Simulation summary

formula; symmetry; case; theory; remark; result
AgCuCd4; C2/m; on the lattice of AgCuZn4; r2SCAN+SOC; -; electronic density of states near the Fermi level (within about 0.2 eV) 0.183 states/eV per atom
PdRuSi2; P4mm; on the lattice of NiPdSi2; HSE06; -; "electronic density of states near the Fermi level (within about 0.2 eV) 0.412 states/eV per atom; average v_F 3.109 10⁵ m/s"
V3NbMn4; Pmmm; -; PBEsol; -; electronic density of states near the Fermi level (within about 0.2 eV) 0.385 states/eV per atom
MnFe3P4; Pmm2; -; HSE06; -; electronic density of states near the Fermi level (within about 0.2 eV) 0.372 states/eV per atom
TiRh; P4/mmm; -; HSE12s; -; "electronic density of states near the Fermi level (within about 0.2 eV) 0.780 states/eV per atom; average v_F 5.470 10⁵ m/s"
KHgH3; Pm-3m; -; HSE06; -; electronic density of states near the Fermi level (within about 0.2 eV) 0.101 states/eV per atom
RuNi2Si2; I4/mmm; -; r2SCAN; -; electronic density of states near the Fermi level (within about 0.2 eV) 0.412 states/eV per atom
LuGe3; Cmcm; -; GAM; doubtful: it relaxed to a cell whose proportions differ from the given one's by over 8%; electronic density of states near the Fermi level (within about 0.2 eV) 0.366 states/eV per atom